{"compound": "Li2H6S3O", "space_group": "Cm", "method": "RPA@r2SCAN", "remark": "doubtful: the cell and its end members may not have kept one structure", "energy of mixing from LiH3O2 and LiH3S2 in the C2/m structure [meV/atom]": 59.46}